Compound  Space group  System  Method  Remark  Surface energy [J/m^2]
IGZO(10-11) slab  R3m  -  r²SCAN  may be polar  1.16
NdFe2Ge2  I4/mmm  (104) surface  r²SCAN  -  1.30